First-principles data

We ran r2SCAN on hydrogen interstitial (H_i) in low-density amorphous InGaZnO4, density 5.53 g/cc (one H–Zn bond (1.75 Å) and one H–In bond (1.95 Å), first O neighbour of H at 2.62 Å, defect in the -1 charge state) (remark: a learned potential made the glass; this method's wavenumbers just missed their lab check) and found that its highest harmonic vibrational frequency of H is 1444 cm^-1 and its Bader charge on H is -0.47 e.